DFT results

Calculations on the (100) surface of Sc2ZrAl5 in I4/mmm (film 10.2 angstroms in thickness) with DFT-HSE06 yield an E_vac − EF of 3.80 eV. Calculations on the (10-10) surface of Zr3PtPd2Al3 in P-62m (film 6.0 angstroms in thickness) with r²SCAN+SOC yield an E_vac − EF of 3.47 eV. With DFT-HSE06, we obtain for the (001) surface of Ba2Sr6Ca in C2/m (film 11.9 angstroms in thickness) an E_vac − EF of 2.21 eV. Calculations on the (11-20) surface of AgCu6 in R-3 (film 6.8 angstroms in thickness) with TM yield an E_vac − EF of 4.46 eV. With DFT-r2SCAN, we obtain for the (110) surface of L21 TiPd2Al (film 10.9 angstroms in thickness) an E_vac − EF of 4.28 eV. With DFT-HSE06, we obtain for the (10-10) surface of Sc3Cu4Si2 in P-62m (11.0 Å film) an E_vac − EF of 3.54 eV. With DFT-r2SCAN, we obtain for a (100)-oriented slab of ZrAu2Al2 (about 8 Å thick, with gallium in place of the outermost aluminum) (remark: doubtful: the cells may differ in a second way, such as a distortion that only some of them made, so their differences needn't come from the stated change) an E_vac − EF of 4.32 eV. With DFT-PBEsol, we obtain for the (001) surface of TaV2Si6 in C222 (film 19.2 angstroms in thickness) an E_vac − EF of 4.36 eV. With v2-sregTM, we obtain for an isolated sheet of Hf2TiSe2Te4 an E_vac − EF of 5.07 eV. Calculations on the (100) surface of Ru2Si in C2/m (film 14.6 angstroms in thickness) with MGGAC yield an E_vac − EF of 4.12 eV. With HSE12s, we obtain for the (010) surface of Pd5Au in C2/m (film 4.1 angstroms in thickness) an E_vac − EF of 4.50 eV. With DFT-r2SCAN, we obtain for the (100) surface of CaRhSi in P4/nmm (film 14.3 angstroms in thickness) an E_vac − EF of 3.45 eV. Calculations on a (110)-oriented slab of Ru2Co2NiSi10 (thickness ≈ 9 Å, indices referred to the ordered cell, Ir substituted for the outermost Co) with DFT-PBEsol yield an E_vac − EF of 4.91 eV. Calculations on the (110) surface of MgSc3In in Cmcm (film 9.1 angstroms in thickness) with BEEF-vdW yield an E_vac − EF of 3.49 eV. With DFT-PBEsol, we obtain for the (100) surface of Ta4W in I4/m (film 3.6 angstroms in thickness) an E_vac − EF of 4.14 eV. With DFT-r2SCAN, we obtain for the (100) surface of ScMo5 in Cmmm (film 11.1 angstroms in thickness) an E_vac − EF of 4.39 eV. Calculations on the (100) surface of BaMgAuGa2 in Imm2 (film 6.7 angstroms in thickness) with DFT-r2SCAN yield an E_vac − EF of 3.14 eV. With DFT-HSE06, we obtain for the (110) surface of PdNi4 in I4/m (film 12.0 angstroms in thickness) an E_vac − EF of 4.11 eV. With DFT-HSE06, we obtain for a (101)-oriented slab of ZrRh5Al4 (thickness ≈ 9 Å, indices referred to the ordered cell, Mg substituted for the outermost Al) an E_vac − EF of 3.51 eV. Calculations on the (100) surface of ZrCoSi in Pnma (film 6.4 angstroms in thickness) with r²SCAN+rVV10 yield an E_vac − EF of 4.70 eV. Calculations on the (101) surface of Ca4AlSn3 in I4/mcm (film 8.0 angstroms in thickness) with DFT-r2SCAN yield an E_vac − EF of 3.28 eV. Calculations on the (11-20) surface of Ir3Si2 in P-3m1 (6.0 Å film) with DFT (LDA) yield an E_vac − EF of 5.16 eV. Calculations on the (010) surface of orthorhombic copper germanium selenide in Imm2 (film 11.7 angstroms in thickness) with DFT-PBEsol yield an E_vac − EF of 4.77 eV. With DFT-r2SCAN, we obtain for an isolated sheet of 1T-TiSSe (1 ML) an E_vac − EF of 5.53 eV. With mBEEF, we obtain for the (110) surface of Y2CuGa in Fm-3m (film 4.9 angstroms in thickness) (remark: doubtful) an E_vac − EF of 3.53 eV. With MS1, we obtain for the (100) surface of Nb2Al3 in C2/m (film 6.9 angstroms in thickness) (remark: doubtful) an E_vac − EF of 4.00 eV. Calculations on the (001) surface of RhAs2 in P21/c (11.2 Å film) with vdW-DF-cx yield an E_vac − EF of 4.87 eV. With DFT-r2SCAN, we obtain for the (11-20) surface of MgV4AlC2 in P-6m2 (film 4.4 angstroms in thickness) an E_vac − EF of 3.87 eV. With DFT-PBEsol, we obtain for the (010) surface of La3Ni4Ga2 in C2/m (film 4.2 angstroms in thickness) an E_vac − EF of 2.89 eV. With HISS, we obtain for the (100) surface of TaRuRhGa in I-4m2 (film 8.2 angstroms in thickness) an E_vac − EF of 4.66 eV. With DFT-PBEsol, we obtain for a (110)-oriented slab of IrCoAl2 (about 10 Å thick, with germanium in place of the outermost aluminum) an E_vac − EF of 4.94 eV. Calculations on the (010) surface of YNb2O6 in C2/m (3.8 Å film) with HISS yield an E_vac − EF of 3.79 eV.